When an atomically thin sheet of WMoSSe3 (P21/m, #11) (1L) is calculated with r2SCAN+D3(BJ) (remark: doubtful), the EA is 4.03 eV. When an atomically thin sheet of La2PbI2 (P-3m1, #164) (1L) is calculated with optB86b-vdW, the EA is 4.20 eV.